We ran r2SCAN meta-GGA on orthorhombic bismuth metasilicate in Cmc21 and found that its E_form is -1.99 eV/atom.